Simulation summary

## BN (F-43m), interstitial P
G0W0 from r2SCAN + r2SCAN relaxation energies results
remark: a lower state may be missing; an unsure finite-size correction; the host's gap may be too narrow; the guest may have taken a host atom's site; not converged with the cell's size; not checked against measurements
charge-state transition level (3+/+) referenced to the VBM: 2.20 eV

## the reaction CC(O)CC(C)O* → CC(O)CCO* + C* on Mo(321)
harmonic transition-state theory on RPBE//rev-vdW-DF2 results
lg(k_fwd/s⁻¹) at 200 °C: 1.5
lg(k_fwd/s⁻¹) at 300 °C: 3.6
lg(k_fwd/s⁻¹) at 400 °C: 5.1
log10 of the reverse rate coefficient in s⁻¹ per surface site at 300 °C, for unit coverages of the reacting species: 2.1